Simulation summary

crystal, case, method, remark, change in oxygen K-edge X-ray absorption onset energy from that of the same atom without the defect [eV], "O K-edge XANES centroid shift (same atom, with defect minus without) [eV]"
amorphous indium gallium zinc oxide with an atomic ratio of In:Ga:Zn = 1:3:2, "O atom (of a hydroxyl; neighbours Zn at 2.04 Å (which has 4 O), In at 2.13 Å (5 O), Zn at 2.36 Å (5 O); H at 0.971 Å; 0.97 Å from the defect) at interstitial H (charge +1; as a hydroxyl; nearest metals Zn at 2.4 Å, Zn at 2.5 Å, In at 2.6 Å, Zn at 2.7 Å and Zn at 3.0 Å)", LAK with a full core hole on r2SCAN geometries, such values missed their lab check; a learned potential made the glass, 1.72, 0.60
amorphous In-Ga-Zn oxide (In:Ga:Zn = 1:1:2), "O atom (neighbours Ga at 1.86 Å (which has 4 O), Zn at 1.91 Å (4 O), In at 2.13 Å (3 O); 3.41 Å from the defect) at an O vacancy (charge 0; the missing O was bonded to 1 In, 1 Ga and 2 Zn; nearest metals In at 1.5 Å, Zn at 2.2 Å, Zn at 2.3 Å, Ga at 2.7 Å and Zn at 3.5 Å)", r2SCAN with a full core hole, such values missed their lab check; a learned potential made the glass, 0.80, 0.01